Calculated properties

NbSi2 (P6222), Ru on Si's site, rich limits set by the pure elements or spontaneous vacancies, ignoring other compounds; optB86b-vdW on r2SCAN geometries (remark: not checked against measurements); Ru impurity formation energy in the Nb-rich limit, referenced to bulk Ru 1.04 eV; Ru impurity formation energy in the Si-rich limit, referenced to bulk Ru 1.84 eV